| compound | system | functional | remark | result |
|---|---|---|---|---|
| clean W(110) | reaction CHO2* → H* + CO2 at a full inhibitor layer of HCOOH (bound by HCOOH → CHO2* + ½ H2; 7.4 per nm²), slab cell with a surface area of 1.48 nm² | transition-state theory on rev-vdW-DF2//r2SCAN+rVV10 | r2SCAN+rVV10 missed its lab check on layers' densities and losses; a higher saddle may lie on the way; the loss may only thin the layer | log10 of the net rate per site in s⁻¹, ignoring competing reactions (150 °C) -2.9; log10 of the net rate per site in s⁻¹, ignoring competing reactions (250 °C) 0.3; log10 of the net rate per site in s⁻¹, ignoring competing reactions (350 °C) 2.5; log10 of the net rate per site in s⁻¹, ignoring competing reactions (450 °C) 4.1 |
| amorphous Si$_3$N$_4$ with surface densities of 4.3 NH$_2$ and 4.3 NH per nm² | reaction Ta(NtBu)(NMe2)3 → TaC10H27N4* (in which the surface's N-Si bond parts; Ta(NtBu)(NMe2)3 = (tert-butylimido)tris(dimethylamido)tantalum), 1.16 nm² slab cell, gas phase at 10 Pa | transition-state theory on rev-vdW-DF2//r2SCAN+rVV10 | this method missed its lab check on sticking probabilities; crowded by its periodic images; its edge-sharing tetrahedra may be unusually reactive; one patch of a glass that a learned potential made; other bonds change too; the product can fall back, so it assumes a further step that takes 1 s; the slab has a lower form; with estimated vibrations | log10 of the net rate per site in s⁻¹, ignoring competing reactions (150 °C) -8.0; log10 of the net rate per site in s⁻¹, ignoring competing reactions (250 °C) -7.3; log10 of the net rate per site in s⁻¹, ignoring competing reactions (350 °C) -6.9; log10 of the net rate per site in s⁻¹, ignoring competing reactions (450 °C) -7.7 |
| amorphous Al2O3 with 7.2 OH per nm² | reaction O-H* + MoCl5 → O-MoCl4* + HCl at a full inhibitor layer of methanesulfonic acid (bound by MeSO3H + OH* → CH3SO3* + H2O; 3.6 per nm²), less one molecule per cell,, 1.11 nm² cell, gas at 10 Pa | transition-state theory on HSE06-D3(BJ)//r2SCAN+rVV10 | not checked against measurements; one patch of a glass that a learned potential made; the slab has a lower form; with estimated vibrations | log10 of the net rate per site in s⁻¹, ignoring competing reactions (250 °C) 3.0; log10 of the net rate per site in s⁻¹, ignoring competing reactions (400 °C) 2.3; log10 of the net rate per site in s⁻¹, ignoring competing reactions (550 °C) 1.8 |
| Si$_{0.5}$Ge$_{0.5}$(100)-2×1 surface with one hydrogen atom bonded to each end of every dimer | reaction Ge-H* + SiHCl3 → Ge-SiHCl2* + HCl, 1.22 nm² slab cell, gas phase at 10 Pa | transition-state theory on optB88-vdW//r2SCAN+rVV10 | r2SCAN+rVV10 missed its lab check on sticking probabilities; an upper limit; one random arrangement of the alloy; other bonds change too; with estimated vibrations | log10 of the net rate per site in s⁻¹, ignoring competing reactions (150 °C) -14.0; log10 of the net rate per site in s⁻¹, ignoring competing reactions (250 °C) -11.3; log10 of the net rate per site in s⁻¹, ignoring competing reactions (350 °C) -9.4; log10 of the net rate per site in s⁻¹, ignoring competing reactions (450 °C) -8.0 |
| amorphous HfO$_2$ film surface with an areal OH density of 6.7/nm² | reaction Hf(NMe2)4 → HfC8H24N4(H)* (in which the surface's O-H bond parts, with what it took from the surface in brackets; Hf(NMe2)4 = tetrakis(dimethylamido)hafnium) at a full inhibitor layer of aniline (bound by aniline + OH* → C6H6N* + H2O; 4.2 per nm²), 1.19 nm² slab cell, gas phase at 10 Pa | transition-state theory on r2SCAN+rVV10 | not checked against measurements; a product has no bond to the surface, and might desorb; one patch of a glass that a learned potential made; the product can fall back, so it assumes a further step that takes 1 s; with estimated vibrations | log10 of the net rate per site in s⁻¹, ignoring competing reactions (150 °C) -16.3; log10 of the net rate per site in s⁻¹, ignoring competing reactions (250 °C) -17.2; log10 of the net rate per site in s⁻¹, ignoring competing reactions (350 °C) -17.8 |
| Ru(0001) surface covered by a quarter monolayer of oxygen on hcp sites in a (2×2) pattern | reaction Hf(NMe2)4 → C8H23HfN4* + H* (by C-H scission, on the surface's metal atoms; Hf(NMe2)4 = tetrakis(dimethylamido)hafnium), 1.01 nm² slab cell, gas phase at 10 Pa | transition-state theory on optB88-vdW//r2SCAN+rVV10 | r2SCAN+rVV10 missed its lab check on sticking probabilities; assumes that the H is carried off; crowded by its periodic images; with estimated vibrations | log10 of the net rate per site in s⁻¹, ignoring competing reactions (150 °C) 4.1; log10 of the net rate per site in s⁻¹, ignoring competing reactions (250 °C) 4.1; log10 of the net rate per site in s⁻¹, ignoring competing reactions (350 °C) 4.0; log10 of the net rate per site in s⁻¹, ignoring competing reactions (450 °C) 4.0 |
| clean Mo(110) | reaction Mo(CO)6 → Mo(CO)5* + CO* at a full inhibitor layer of butanoic acid (bound by nPrCOOH → C4H7O* + O* + ½ H2; 3.9 per nm²), 1.54 nm² slab cell, gas phase at 10 Pa | transition-state theory on optB88-vdW//r2SCAN+rVV10 | not checked against measurements; an unconfirmed saddle; the inhibitors move aside, over an unknown barrier; with estimated vibrations | log10 of the net rate per site in s⁻¹, ignoring competing reactions (150 °C) -18.1; log10 of the net rate per site in s⁻¹, ignoring competing reactions (250 °C) -15.4; log10 of the net rate per site in s⁻¹, ignoring competing reactions (350 °C) -13.5 |
| bare (100) face of TiN | reaction [C2H5O]* + MoCl5 → Cl* + [C2H5O]MoCl4 at a full inhibitor layer of ethanol (bound by EtOH → C2H5O* + ½ H2; 6.7 per nm²), less one molecule per cell,, 1.78 nm² slab cell, gas phase at 10 Pa | transition-state theory on optB88-vdW//r2SCAN+rVV10 | not checked against measurements; no saddle was found; the adsorbed product is only the whole precursor, with a bridging ligand; the products lie above the transition state; with estimated vibrations | log10 of the net rate per site in s⁻¹, ignoring competing reactions (250 °C) -0.4; log10 of the net rate per site in s⁻¹, ignoring competing reactions (400 °C) 3.9; log10 of the net rate per site in s⁻¹, ignoring competing reactions (550 °C) 4.0 |
| Cu$_2$O(100) with a bridging OH density of 5.6 nm⁻², as a model of the native oxide on Cu | reaction [C4H9S]* + Ru(tmm)(CO)3 → [C4H9S]Ru(tmm)(CO)2* + CO (Ru(tmm)(CO)3 = tricarbonyl(trimethylenemethane)ruthenium) at a full inhibitor layer of butanethiol (bound by BuSH + OH* → C4H9S* + H2O; 5.6 per nm²), less one molecule per cell,, 1.43 nm² slab cell, gas phase at 10 Pa | transition-state theory on rev-vdW-DF2//r2SCAN+rVV10 | not checked against measurements; from a constrained structure, not a true saddle; the final products' energy is unknown; with estimated vibrations | log10 of the net rate per site in s⁻¹, ignoring competing reactions (150 °C) -48.3; log10 of the net rate per site in s⁻¹, ignoring competing reactions (250 °C) -39.3; log10 of the net rate per site in s⁻¹, ignoring competing reactions (350 °C) -33.2 |
| amorphous SiO$_2$ film surface with an areal OH density of 4.1/nm² | reaction [C2H3O2]* + MoF6 → F* + [C2H3O2]MoF5 at a full inhibitor layer of acetic acid (bound by AcOH + OH* → C2H3O2* + H2O; 3.4 per nm²), 1.45 nm² slab cell, gas phase at 10 Pa | transition-state theory on optB88-vdW//r2SCAN+rVV10 | not checked against measurements; an unconfirmed saddle; one patch of a glass that a learned potential made; the separated products may be too high; the slab has a lower form; with estimated vibrations | log10 of the net rate per site in s⁻¹, ignoring competing reactions (250 °C) -10.2; log10 of the net rate per site in s⁻¹, ignoring competing reactions (400 °C) -8.2; log10 of the net rate per site in s⁻¹, ignoring competing reactions (550 °C) -7.0 |
| hydroxylated monoclinic ZrO$_2$ ($\bar{1}$11) surface with a bridging OH density of 4.5 nm⁻² | reaction [C4H8O]H* + Ru(EtCp)2 → [C4H8O]Ru(EtCp)* + EtCpH (Ru(EtCp)2 = bis(ethylcyclopentadienyl)ruthenium) at a full inhibitor layer of butanal (bound by butanal + H* → C4H9O*; 3.0 per nm²), 1.33 nm² slab cell, gas phase at 10 Pa | transition-state theory on HSE06-D3(BJ)//r2SCAN+rVV10 | not checked against measurements; from a constrained structure, not a true saddle; the separated products may be too high; with estimated vibrations | log10 of the net rate per site in s⁻¹, ignoring competing reactions (150 °C) -20.6; log10 of the net rate per site in s⁻¹, ignoring competing reactions (250 °C) -17.0; log10 of the net rate per site in s⁻¹, ignoring competing reactions (350 °C) -14.6 |
| amorphous TiO$_2$ film surface with an areal OH density of 4.1/nm² | reaction O-H* + Ru(tmm)(CO)3 → O-Ru(CO)3(tmm·H)* (Ru(tmm)(CO)3 = tricarbonyl(trimethylenemethane)ruthenium), 1.46 nm² slab cell, gas phase at 10 Pa | transition-state theory on rev-vdW-DF2//r2SCAN+rVV10 | this method missed its lab check on sticking probabilities; one patch of a glass that a learned potential made; the product can fall back, so it assumes a further step that takes 1 s | log10 of the net rate per site in s⁻¹, ignoring competing reactions (150 °C) -5.7; log10 of the net rate per site in s⁻¹, ignoring competing reactions (250 °C) -5.3; log10 of the net rate per site in s⁻¹, ignoring competing reactions (350 °C) -6.6; log10 of the net rate per site in s⁻¹, ignoring competing reactions (450 °C) -7.6 |
| bare Co(0001) | reaction CoCp2 → C10H9Co* + H* (by C-H scission; CoCp2 = bis(cyclopentadienyl)cobalt) at a full inhibitor layer of aniline (bound by aniline → C6H6N* + ½ H2; 2.0 per nm²), less one molecule per cell,, 1.47 nm² cell, gas at 10 Pa | transition-state theory on rev-vdW-DF2//r2SCAN+rVV10 | not checked against measurements; an unconfirmed saddle; assumes that the H is carried off; its electronic state is in doubt; with estimated vibrations | log10 of the net rate per site in s⁻¹, ignoring competing reactions (150 °C) 4.3; log10 of the net rate per site in s⁻¹, ignoring competing reactions (250 °C) 4.2; log10 of the net rate per site in s⁻¹, ignoring competing reactions (350 °C) 4.2 |
| clean Pt(111) | reaction Ru(dmbd)(CO)3 → Ru(dmbd)(CO)2* + CO* (Ru(dmbd)(CO)3 = tricarbonyl(2,3-dimethylbutadiene)ruthenium), 1.07 nm² slab cell, gas phase at 10 Pa | transition-state theory on r2SCAN+rVV10 | this method missed its lab check on sticking probabilities; its electronic state is in doubt; the adsorbed molecule has a nearly broken bond | log10 of the net rate per site in s⁻¹, ignoring competing reactions (150 °C) 4.2; log10 of the net rate per site in s⁻¹, ignoring competing reactions (250 °C) 4.1; log10 of the net rate per site in s⁻¹, ignoring competing reactions (350 °C) 4.1; log10 of the net rate per site in s⁻¹, ignoring competing reactions (450 °C) 4.1 |
| bare Cu(111) | reaction SiMe3(NMe2) → C5H14NSi* + H* (by C-H scission; SiMe3(NMe2) = (dimethylamino)trimethylsilane), 0.88 nm² cell, gas at 10 Pa | transition-state theory on rev-vdW-DF2//r2SCAN+rVV10 | this method missed its lab check on sticking probabilities; assumes that the H is carried off | log10 of the net rate per site in s⁻¹, ignoring competing reactions (150 °C) -2.3; log10 of the net rate per site in s⁻¹, ignoring competing reactions (250 °C) -2.0; log10 of the net rate per site in s⁻¹, ignoring competing reactions (350 °C) -1.8; log10 of the net rate per site in s⁻¹, ignoring competing reactions (450 °C) -1.6 |
| amorphous Si$_2$N$_2$O (1.7 NH$_2$/nm², 3.4 OH/nm², 3.4 NH/nm²) | reaction N-H* + Si3H8 → N-SiH(SiH3)2* + H2, 1.18 nm² slab cell, gas phase at 10 Pa | transition-state theory on r2SCAN+rVV10 | this method missed its lab check on sticking probabilities; its edge-sharing tetrahedra may be unusually reactive; one patch of a glass that a learned potential made; the slab has a lower form; with estimated vibrations | log10 of the net rate per site in s⁻¹, ignoring competing reactions (150 °C) -14.6; log10 of the net rate per site in s⁻¹, ignoring competing reactions (250 °C) -12.1; log10 of the net rate per site in s⁻¹, ignoring competing reactions (350 °C) -10.4; log10 of the net rate per site in s⁻¹, ignoring competing reactions (450 °C) -9.1 |